When VFe5S8 in Pm is calculated with r2SCAN meta-GGA, the lattice constant a is 8.714 Å, the lattice constant b is 3.219 Å, the lattice constant c is 8.796 Å, the density is 4.489 g/cm³, the mean distance to the nearest neighbour is 2.198 Å and the β of the conventional cell is 118.4 °.